## beta-gallium(III) selenide, (010) face, outermost layer half a plane of Ga₂Se₂, subsurface GaSe
DFT (r2SCAN) results
calculated surface band gap: 1.62 eV

## monoclinic MgSn₂F₆ (P2₁/c, no. 14), (010) face, outermost layer F, subsurface F and SnF
DFT (r2SCAN) results
calculated surface band gap: 4.30 eV